Calculated properties

cotunnite-type SrH2 (Pnma), -3.6% biaxial strain in the (001) plane, other dimensions held | WC | CBM effective mass: 0.54 m0
CuAgGeO3 (Pmm2) | MACE-MPA-0 (machine-learned potential) | E_form: -0.95 eV per atom
Y2Cr2O3S3 (P-4m2) | LDA (remark: doubtful: it includes the strain energy of another functional's geometry) | E_form: -1.99 eV per atom
W3MoS2Se6 (P3m1) | rSCAN (remark: doubtful: it includes the strain energy of another functional's geometry) | E_form: -0.72 eV per atom
AsSbSTe2, 2D slab | PET-MAD-S 1.6 (machine-learned potential) | E_form: -0.08 eV per atom
Zn2Cr2Ti2O9 (P-3c1) | PBE+U | magnetic moment: 0.00 μB/atom
ordered Si2.5Ge0.5N4 (Pm), -1.5% axial strain in the [100] direction | GFN1-xTB (tight binding) | directionally averaged hole effective mass (harmonic mean): 1.680 m0
InS, sheet, +1.2% uniaxial strain along a shortest lattice vector | PBE+D3(BJ)+SOC (remark: doubtful) | directionally averaged hole effective mass (harmonic mean): 4.393 m0
ordered W0.5Mo1.5N (Imm2) | LDA | density of states N(E) averaged over approximately EF ± 0.4 eV: 0.573 states/eV per atom | ΔE relative to the Pmm2 configuration: -5.510 meV/atom
Cs2Se (P63/mmc), under 1 GPa pressure | rVV10 | atomic volume: 38.9 Å³/atom
Na2Zn2SiSe (P4mm), +3% biaxial strain in the (001) plane | PBE (remark: doubtful: the gap is so narrow that the bands may be crossed or inverted) | calculated bandgap energy: 0.14 eV
InBi (F-43m), -2.4% biaxial strain in the (110) plane | AM05 (remark: doubtful) | density of states N(E) averaged over approximately EF ± 0.2 eV: 0.091 states/eV per atom
Ti2CoAuP2 (Pmn21) | r2SCAN+rVV10 (remark: doubtful: it includes the strain energy of another functional's geometry) | E_form: -0.70 eV per atom
Ag3Cd (Pnnm), -1% biaxial strain in the (100) plane | PBE | density of states N(E) averaged over approximately EF ± 0.2 eV: 0.281 states/eV per atom | strain energy: 1.568 meV/atom | ⟨σ∥⟩ (tension positive): -1.260 GPa
3R-MoS2 (R3m) | LDA | calculated min. direct gap: 1.825 eV
YScInN3 (Imm2), -2.4% biaxial strain in the (001) plane | PBEsol | calculated min. direct gap: 1.167 eV